formula	space group	method	volume [Å³ per atom]
C3Mo2N3NbTa2W	Cm, #8	rev-vdW-DF2	10.4